IrO2 [P42/mnm], -1% uniaxial strain along [100] by DFT-PBEsol → density of states within about 0.2 eV of the Fermi level 0.474 states/eV per atom, Drude plasma energy (mean over directions) 3.953 eV, resistivity times mean free path, ρλ (mean over directions) 11.84 10⁻¹⁶ Ω m², energy relative to the unstrained cell 0.308 meV/atom, uniaxial stress, positive in tension -0.952 GPa
TaWGeSi$_3$ [Cm, no. 8] by r²SCAN+SOC → density of states within about 0.2 eV of the Fermi level 0.220 states/eV per atom
FeCo4Pd [P3m1], on the lattice of FeCo4Ni by DFT-PBEsol → density of states within about 0.2 eV of the Fermi level 1.172 states/eV per atom, spin polarisation near the Fermi level 4.96 %, largest spin moment on one atom 1.715 μB
SnGaAg$_2$Sr [Imm2, no. 44] by DFT-PBEsol → density of states within about 0.2 eV of the Fermi level 0.485 states/eV per atom, shear modulus (Hill average) 23.95 GPa, Young's modulus (Hill average) 63.70 GPa, Poisson's ratio (Hill average) 0.330, longitudinal speed of sound in a polycrystal 3.625 km/s, transverse speed of sound in a polycrystal 1.825 km/s
Mo$_2$Ta [Cmme, no. 67] by OFR2 → density of states within about 0.2 eV of the Fermi level 0.558 states/eV per atom
LiO$_8$ [Cm, no. 8], +1.5% shear strain between [010] and [100] by MN15-L → density of states within about 0.2 eV of the Fermi level 0.258 states/eV per atom
ScPd2Ga2 [P-3m1] by SCAN+rVV10 → density of states within about 0.2 eV of the Fermi level 0.286 states/eV per atom
W$_3$Nb [P4$_2$/mmc, no. 131] by DFT-PBEsol → density of states within about 0.2 eV of the Fermi level 0.653 states/eV per atom, shear modulus (Hill average) 105.2 GPa, Young's modulus (Hill average) 280.6 GPa, elastic constant C11 541.1 GPa, elastic constant C12 150.1 GPa, elastic constant C13 161.7 GPa